Computed values

With PET-MAD-S 1.6 (machine-learned potential), we obtain for ScRhIn5 (P4/mmm) (+0.5% strain applied along the [100] axis) a volume per atom of 22 A^3/atom.

Calculations on HfTa2VC3 (R3m) with DFT-r2SCAN yield a volume per atom of 12 A^3/atom.

With rSCAN, we obtain for HfAgZn2 (Fm-3m) a volume per atom of 16 A^3/atom.

With DFT-PBEsol, we obtain for Hf2Zr2N3 (R3m) (-1.6% strain applied along the [0001] axis) a volume per atom of 13 A^3/atom.